{"formula": "baddeleyite (ZrO2)", "case": "F interstitial, C1 geometry, q = -1", "xc": "DFT (r2SCAN)", "d_min(F–Zr) at the defect (72-atom host supercell, 1 k-point) [Å]": 2.172, "net μ_spin [μB]": 0}